First-principles data

Crystal & Space group & Functional & Calculated least direct gap [eV] & Calculated band gap with spin-orbit coupling [eV] \\
\hline
Zr₂N₂Po & C2/c & HSE06 hybrid DFT & 1.02 & 0.55 \\
BiAlSiO₅ & P2₁/c & HSE06 hybrid DFT & 5.38 & 4.67 \\